Q: What does r2SCAN give for ScAg4Al (space group F-43m, No. 216) (remark: doubtful)?
A: The density of states N(E) averaged over approximately EF ± 0.2 eV is 0.243 states/eV per atom.